Simulation summary

* ordered Sn0.625Ge0.375 (P-43m, #215), biaxial ε∥ = -1.2%, (001) plane: MACE-MPA-0 (machine-learned potential) volume 30.2 Å³ per atom